DFT results

We ran r2SCAN on Ag2IrSc3 (Cmmm) and found that its ħω_p (intraband, unscreened) is 4.37 eV, its minimum principal-axis bare plasma energy ħω_p,min is 3.96 eV, its lowest plasmon frequency is 11.64 eV, its plasmonic figure of merit −ε′/ε″ at 633 nm is 0.39, its solar-weighted absorptance of an optically thick sample is 42 % and its T_vis of a 10 nm film is 48 %.

When Ni9InSi2 (P4/mmm) is calculated with r2SCAN, the ħω_p (intraband, unscreened) is 2.50 eV, the minimum principal-axis bare plasma energy ħω_p,min is 2.07 eV, the lowest plasmon frequency is 18.33 eV, the plasmonic figure of merit −ε′/ε″ at 633 nm is 0.54, the solar-weighted absorptance of an optically thick sample is 33 % and the T_vis of a 10 nm film is 21 %.

When La2IrPd3Ge4 (P-4m2) is calculated with r2SCAN, the ħω_p (intraband, unscreened) is 3.98 eV, the minimum principal-axis bare plasma energy ħω_p,min is 1.62 eV, the lowest plasmon frequency is 13.32 eV, the plasmonic figure of merit −ε′/ε″ at 633 nm is 0.29, the solar-weighted absorptance of an optically thick sample is 42 % and the T_vis of a 10 nm film is 35 %.

When Sr2Pt4Al3Ge (P-4m2) is calculated with r2SCAN, the ħω_p (intraband, unscreened) is 4.66 eV, the minimum principal-axis bare plasma energy ħω_p,min is 2.96 eV, the lowest plasmon frequency is 12.46 eV, the plasmonic figure of merit −ε′/ε″ at 633 nm is 0.53, the solar-weighted absorptance of an optically thick sample is 33 % and the T_vis of a 10 nm film is 30 %.

When Zr2CaN3 (Immm) is calculated with r2SCAN, the ħω_p (intraband, unscreened) is 3.05 eV, the minimum principal-axis bare plasma energy ħω_p,min is 2.41 eV, the lowest plasmon frequency is 12.71 eV, the solar-weighted absorptance of an optically thick sample is 69 %, the T_vis of a 10 nm film is 68 % and the hyperbolic window width is 0.00 eV.

We ran r2SCAN+rVV10 on BiLaCa2N (P4/mmm) and found that its ħω_p (intraband, unscreened) is 3.39 eV, its minimum principal-axis bare plasma energy ħω_p,min is 3.18 eV, its lowest plasmon frequency is 10.83 eV, its solar-weighted absorptance of an optically thick sample is 65 %, its T_vis of a 10 nm film is 67 % and its hyperbolic window width is 0.00 eV.

When ZnIr2Zr (P4/mmm) is calculated with r2SCAN, the ħω_p (intraband, unscreened) is 3.64 eV, the minimum principal-axis bare plasma energy ħω_p,min is 1.07 eV, the lowest plasmon frequency is 13.93 eV, the solar-weighted absorptance of an optically thick sample is 46 %, the T_vis of a 10 nm film is 17 % and the hyperbolic window width is 0.13 eV.

When Ag2LaSi2 (P4/nmm) is calculated with r2SCAN, the ħω_p (intraband, unscreened) is 4.17 eV, the minimum principal-axis bare plasma energy ħω_p,min is 3.40 eV, the lowest plasmon frequency is 13.27 eV, the solar-weighted absorptance of an optically thick sample is 43 %, the T_vis of a 10 nm film is 24 % and the hyperbolic window width is 0.00 eV.

We ran r2SCAN on In4ScSrO8 (R3m) and found that its ħω_p (intraband, unscreened) is 2.26 eV, its lowest plasmon frequency is 0.94 eV, its interband threshold energy E_ib is 1.16 eV, its width of the transparency window above the plasmon is 0.22 eV, its solar-weighted absorptance of an optically thick sample is 82 % and its T_vis of a 10 nm film is 94 %.

When AuPd6La (P4/mmm) is calculated with r2SCAN, the ħω_p (intraband, unscreened) is 4.25 eV, the minimum principal-axis bare plasma energy ħω_p,min is 3.09 eV, the lowest plasmon frequency is 9.90 eV, the solar-weighted absorptance of an optically thick sample is 44 %, the T_vis of a 10 nm film is 26 % and the hyperbolic window width is 0.00 eV.

We ran r2SCAN on Au5Sr (P6/mmm) and found that its ħω_p (intraband, unscreened) is 6.25 eV, its minimum principal-axis bare plasma energy ħω_p,min is 5.12 eV, its plasmonic figure of merit −ε′/ε″ at 633 nm is 0.29, its solar-weighted absorptance of an optically thick sample is 33 %, its T_vis of a 10 nm film is 41 % and its hyperbolic window width is 0.00 eV.

We ran r2SCAN on ScPt9Al2 (P4/mmm) and found that its ħω_p (intraband, unscreened) is 4.01 eV, its minimum principal-axis bare plasma energy ħω_p,min is 3.37 eV, its lowest plasmon frequency is 21.25 eV, its solar-weighted absorptance of an optically thick sample is 41 %, its T_vis of a 10 nm film is 11 % and its hyperbolic window width is 0.00 eV.

When GaCu3Ba (Imma) is calculated with r2SCAN, the ħω_p (intraband, unscreened) is 3.39 eV, the minimum principal-axis bare plasma energy ħω_p,min is 3.15 eV, the lowest plasmon frequency is 10.81 eV, the plasmonic figure of merit −ε′/ε″ at 633 nm is 0.44, the solar-weighted absorptance of an optically thick sample is 37 % and the T_vis of a 10 nm film is 34 %.

We ran r2SCAN on Sr2Pd3AgGe4 (P-4m2) and found that its ħω_p (intraband, unscreened) is 4.95 eV, its minimum principal-axis bare plasma energy ħω_p,min is 3.48 eV, its lowest plasmon frequency is 12.60 eV, its plasmonic figure of merit −ε′/ε″ at 633 nm is 1.1, its solar-weighted absorptance of an optically thick sample is 31 % and its T_vis of a 10 nm film is 44 %.

We ran r2SCAN on AlMgSc (P63/mmc) and found that its ħω_p (intraband, unscreened) is 3.86 eV, its minimum principal-axis bare plasma energy ħω_p,min is 3.69 eV, its lowest plasmon frequency is 13.56 eV, its plasmonic figure of merit −ε′/ε″ at 633 nm is 0.14, its solar-weighted absorptance of an optically thick sample is 44 % and its T_vis of a 10 nm film is 32 %.

When Hf2NbRu5B2 (P4/mbm) is calculated with r2SCAN, the ħω_p (intraband, unscreened) is 2.80 eV, the minimum principal-axis bare plasma energy ħω_p,min is 2.64 eV, the lowest plasmon frequency is 14.96 eV, the solar-weighted absorptance of an optically thick sample is 47 %, the T_vis of a 10 nm film is 13 % and the hyperbolic window width is 0.00 eV.

When IrLaCN (P4/nmm) is calculated with r2SCAN, the ħω_p (intraband, unscreened) is 4.42 eV, the minimum principal-axis bare plasma energy ħω_p,min is 4.24 eV, the solar-weighted absorptance of an optically thick sample is 60 %, the T_vis of a 10 nm film is 49 %, the hyperbolic window width is 0.00 eV and the mean interband ε″ (800–2500 nm) is 4.8.

We ran r2SCAN on Zn4Ni4Sc3 (Immm) and found that its ħω_p (intraband, unscreened) is 3.72 eV, its minimum principal-axis bare plasma energy ħω_p,min is 3.01 eV, its lowest plasmon frequency is 13.09 eV, its plasmonic figure of merit −ε′/ε″ at 633 nm is 0.42, its solar-weighted absorptance of an optically thick sample is 32 % and its T_vis of a 10 nm film is 22 %.

We ran r2SCAN on RhCo4Zr (F-43m) and found that its ħω_p (intraband, unscreened) is 3.09 eV, its lowest plasmon frequency is 9.72 eV, its plasmonic figure of merit −ε′/ε″ at 633 nm is 0.22, its solar-weighted absorptance of an optically thick sample is 36 %, its T_vis of a 10 nm film is 20 % and its mean interband ε″ (800–2500 nm) is 65.

We ran r2SCAN on PdRh2La2 (Immm) and found that its ħω_p (intraband, unscreened) is 2.15 eV, its minimum principal-axis bare plasma energy ħω_p,min is 1.87 eV, its lowest plasmon frequency is 9.75 eV, its solar-weighted absorptance of an optically thick sample is 45 %, its T_vis of a 10 nm film is 19 % and its hyperbolic window width is 0.00 eV.

When IrAg3Br8 (R-3m) is calculated with r2SCAN+rVV10, the ħω_p (intraband, unscreened) is 1.86 eV, the minimum principal-axis bare plasma energy ħω_p,min is 1.71 eV, the lowest plasmon frequency is 17.85 eV, the solar-weighted absorptance of an optically thick sample is 82 %, the T_vis of a 10 nm film is 85 % and the hyperbolic window width is 0.00 eV.

When Sn3Rh4Sr2 (Cmce) is calculated with r2SCAN, the ħω_p (intraband, unscreened) is 2.54 eV, the minimum principal-axis bare plasma energy ħω_p,min is 2.42 eV, the lowest plasmon frequency is 12.69 eV, the plasmonic figure of merit −ε′/ε″ at 633 nm is 0.28, the solar-weighted absorptance of an optically thick sample is 41 % and the T_vis of a 10 nm film is 30 %.

When YBiTe (I4/mmm) is calculated with r2SCAN+rVV10, the ħω_p (intraband, unscreened) is 4.90 eV, the minimum principal-axis bare plasma energy ħω_p,min is 0.58 eV, the lowest plasmon frequency is 15.28 eV, the solar-weighted absorptance of an optically thick sample is 48 %, the T_vis of a 10 nm film is 41 % and the hyperbolic window width is 1.31 eV.

We ran r2SCAN on Pd6Y2As3 (P-62m) and found that its ħω_p (intraband, unscreened) is 2.95 eV, its minimum principal-axis bare plasma energy ħω_p,min is 2.80 eV, its lowest plasmon frequency is 11.77 eV, its plasmonic figure of merit −ε′/ε″ at 633 nm is 0.00, its solar-weighted absorptance of an optically thick sample is 43 % and its T_vis of a 10 nm film is 25 %.